First-principles data

Formula  Symmetry  Method  Remark  Result  measured
PbBrCl  P-62m, no. 189  r2SCAN+rVV10  -  density 6.69 g/cm³; energy above competing phases 14 meV/atom; cohesive energy 3.23 eV/atom  -
Co6IrPt  Fm-3m, no. 225  r2SCAN  -  largest atomic moment 2.13 μB; magnetisation 1.61 T; size of the spin polarisation at Fermi level 65 %; lead of parallel spins over the best other order 145 meV per magnetic atom  -
V4O7  R3m, no. 160  PBE  -  largest atomic moment 1.34 μB; magnetisation 0.51 T; size of the spin polarisation at Fermi level 100 %; lead of parallel spins over the best other order 22 meV per magnetic atom  -
BaRuSi  P4/nmm, no. 129  r2SCAN+rVV10  -  density 5.11 g/cm³; cohesive energy 5.19 eV/atom; states at Fermi level 0.54 per eV per atom  -
ScTiN2  R-3m, no. 166  PBE  -  shear modulus 178.8 GPa; Young's modulus 429 GPa  -
orthorhombic BaBr2  Pnma  r2SCAN+rVV10  -  energy of formation -2.6 eV per atom  formation enthalpy = -174 kcal/mol
CsKHg2Cl6  I422  HSEsol  -  computed band gap 1.5 eV  -
Fe2VO5  C2/c, no. 15  a study of an altermagnet's splitting in HSE06 (with r2SCAN+U's k-mesh correction)  from a coarse k-mesh  mean altermagnetic splitting in HSE06 0.242 eV  -
Ta2W2Ni  I4/mmm  PBE  -  density 16.41 g/cm³; energy above competing phases 130 meV/atom; cohesive energy 7.61 eV/atom; states at Fermi level 1.21 per eV per atom  -
defect chalcopyrite ZnGa2Se4  I-4, no. 82  PBE  -  net moment 0.0 μB per atom  -
Na3Nb3Se2S4  P-62m, no. 189  HSEsol  -  computed band gap 0.8 eV  -
K3CrO4  Pnma  r2SCAN+U  -  computed band gap 0.7 eV  -
Ba2SrWO6  I4/m  r2SCAN  -  volume 16 Å³ per atom  -
BeAlB2  R3m, no. 160  r2SCAN  -  density 2.42 g/cm³; cohesive energy 4.88 eV/atom; states at Fermi level 0.156 per eV per atom  -
Na2PbS2  Pbcn, no. 60  r2SCAN+rVV10  -  computed band gap 2.3 eV  -
Dion–Jacobson layered perovskite RbLaNb2O7  P4/mmm, no. 123  r2SCAN  -  net moment 0.0 μB per atom  -
MgBe3H8  P-4, no. 81  r2SCAN  -  density 0.85 g/cm³; energy above competing phases 39 meV/atom; cohesive energy 2.74 eV/atom  -
MoBr2Cl  Pmmn, no. 59  r2SCAN+rVV10  -  volume 27 Å³ per atom  -
BaPb(CN2)2  R-3m, no. 166  r2SCAN  -  shear modulus 12 GPa; Young's modulus 35 GPa  -
Rb3BO3  P-1, no. 2  PBE  -  density 3.40 g/cm³; energy above competing phases 8 meV/atom; cohesive energy 4.40 eV/atom  -
RhTl  P6_3/mmc, no. 194  r2SCAN  -  energy of formation 0.2 eV per atom  -
K2TlBiCl6  P2_1, no. 4  HSE06  -  computed least direct gap 4.88 eV  -
Rb2Hg3F9  P-3m1, no. 164  r2SCAN  -  bulk modulus 65 GPa  -
Ba(IO3)2  R3, no. 146  PBE  -  volume 23 Å³ per atom  -